DFT results

1. Ge4Si5C3 [P3m1]: GGA-PBEsol DOS near EF (about ±0.4 eV) 0.201 states/eV per atom
2. Cs2ThH2S4 [P-1], (110) surface, 6.5 Å film: r2SCAN+SOC calculated lowest direct band-gap energy E_dir 2.962 eV
3. La5Si2Te [Fmmm], Va_La× (3-fold site), 32-site supercell: PBEsol+D3(BJ) DOS near EF (about ±0.4 eV) 1.046 states/eV per atom
4. (10-11)-oriented α-boron surface, 12.0 Å slab: DFT-LDA specific surface energy 2.73 J m⁻²
5. (101)-oriented intermetallic V4Fe5Ga surface [P4/mmm], 8.4 Å slab: r2SCAN meta-GGA (remark: doubtful) specific surface energy 2.43 J m⁻²
6. H2MnOCl2 [Pnma]: HLE17 largest on-site spin moment 4.642 Bohr magnetons
7. Sr4BiTe3 (strontium bismuth telluride) [Pm-3m]: HSE06 hybrid DFT DOS near EF (about ±0.4 eV) 0.462 states/eV per atom
8. Al3P2As [P3m1], Ge_As, 1 of 4 replaced: HSE06 hybrid DFT (remark: doubtful) calculated largest gap near EF 1.195 eV
9. YSc5InN7 (yttrium scandium indium nitride) [Cm], Y_Sc× (site 3 of 5), supercell size: 28 atoms, reference: pure elements: GGA-PBEsol defect formation enthalpy ΔHf 0.69 eV
10. intermetallic Cs2K3CuBi2 [R3m]: GGA-PBEsol hole effective mass mh* harmonically averaged over directions 0.758 m₀, GH 6.26 GPa, E_Hill 16.40 GPa, highest Γ-point phonon frequency of the simulation cell 212.3 cm^-1, ΔE_mix vs. R-3m Cs5CuBi2 and R-3m K5CuBi2 -11.07 meV/atom, Poisson's ratio νH in the Hill approximation 0.310
11. intermetallic Mg5Sc6Al [Cmmm], Va_Sc× (next to 2 Al, 6 Mg and 6 Sc), supercell size: 36 atoms, reference: pure elements: r2SCAN+rVV10 (remark: doubtful: it includes the strain energy of another functional's geometry) defect formation enthalpy ΔHf 1.90 eV
12. Ca2CdI6 (calcium cadmium iodide) [P-31m], Va_I×, supercell size: 27 atoms, reference: pure elements: DFT-LDA (remark: doubtful: it includes the strain energy of another functional's geometry) defect formation enthalpy ΔHf 3.38 eV
13. (001)-oriented intermetallic Ti2TaMo6 surface [C2/m], 8.2 Å slab: rev-vdW-DF2 calculated energy gap 0.00 eV
14. (11-20)-oriented Pb2SnSeTe2 surface [P3m1], 11.1 Å slab: r2SCAN meta-GGA calculated lowest direct band-gap energy E_dir 1.055 eV
15. beta-InSe [P63/mmc], neutral Li interstitial, 32-atom cell, Se-rich: r2SCAN+rVV10 (remark: doubtful: it includes the strain energy of another functional's geometry) defect formation enthalpy ΔHf -0.71 eV
16. TiV5Sb2 (titanium vanadium antimonide) [P-4m2], H_i×, 32-site supercell: MGGAC DOS near EF (about ±0.4 eV) 0.859 states/eV per atom
17. AuSn2Sb [R-3m], (11-20) surface, 6.3 Å film: HSE06 hybrid DFT calculated energy gap 0.00 eV
18. intermetallic MgY4Ga3 [P4/mmm], Va_Mg×, 32-site supercell: r2SCAN-L DOS near EF (about ±0.4 eV) 0.589 states/eV per atom
19. (001)-oriented intermetallic SrMg2Pt surface [Cmcm], 12.2 Å slab: HSE06 hybrid DFT calculated energy gap 0.00 eV
20. CaCuSb [P63/mmc], (11-20) surface, 6.6 Å film: HSE06 hybrid DFT calculated lowest direct band-gap energy E_dir 1.118 eV
21. FrSnTe3 [P-1]: r2SCAN+D3(BJ)-ATM (remark: doubtful) hole effective mass mh* harmonically averaged over directions 0.915 m₀
22. PdAgO2 (palladium silver oxide) [P2/m], (001) surface, 19.6 Å slab: GGA-PBEsol work function Φ 5.50 eV
23. MgSc2Ge2 (magnesium scandium germanide) [P4/mbm], (101) surface, 12.0 Å slab: r2SCAN meta-GGA specific surface energy 1.59 J m⁻²
24. intermetallic Hf3TiIn [Cmcm], Ta_Hf (site 2 of 3), with 16.7% tantalum: TM DOS near EF (about ±0.4 eV) 0.965 states/eV per atom
25. intermetallic Nb3Co [Pm-3n], Va_Co×, 32-site supercell: r2SCAN+SOC DOS near EF (about ±0.4 eV) 1.002 states/eV per atom
26. Ru2NiAgAl6 [C2]: r2SCAN meta-GGA length of lattice vector a 4.425 Å, unit-cell parameter b 14.15 Å, unit-cell edge length c 4.419 Å
27. CuAlSeTe [I2_12_12_1], Va_Se×, 32-site supercell: r2SCAN meta-GGA avg. 1NN radial relaxation around the defect (+ outward, − inward) 0.147 Å, greatest distance moved by any host atom 0.751 Å
28. GaAl4N5 (gallium aluminum nitride) [I-4], (100) surface, 7.0 Å slab: HSE06 hybrid DFT ⟨dNN⟩ 1.847 Å, vertical distance between the film's topmost and bottommost nuclei 6.516 Å, smallest interatomic separation 1.814 Å
29. Tl2PtCl5Br [I4mm]: GGA-PBEsol me* 0.55 m₀
30. Ba2InSbO6 [Fm-3m], Ga substituting for In, 1 in 4: HSE06 hybrid DFT (remark: doubtful: it includes the strain energy of another functional's geometry) energy of substitution -0.08 eV
31. Mg2SeTe [R-3m], (11-20) surface, 12.1 Å film: PBEsol+D4 specific surface energy 0.80 J m⁻²
32. (11-20)-oriented intermetallic Pd2NiAu surface [R-3m], 8.3 Å slab: r2SCAN+rVV10 magnetic moment per atom 0.40 Bohr magnetons per atom